## AlAs (aluminium arsenide)
DFT-LDA results
E<sub>f</sub>: -0.5 eV per atom
observed: formation enthalpy = -116.32 kJ/mol (298.15 K)

## Ge3SiO8 (space group P2/m)
LAK results
remark: doubtful: it includes the strain energy of another functional's geometry
E<sub>f</sub>: -2.1 eV per atom

## K<sub>2</sub>CaFeF<sub>7</sub> (space group Imma)
PBE+U results
E<sub>f</sub>: -3.3 eV per atom

## Pd<sub>3</sub>AlPb<sub>2</sub>Br<sub>2</sub> (space group Imm2)
PET-OMat-S (machine-learned potential) results
remark: doubtful: it includes the strain energy of another functional's geometry
E<sub>f</sub>: -0.3 eV per atom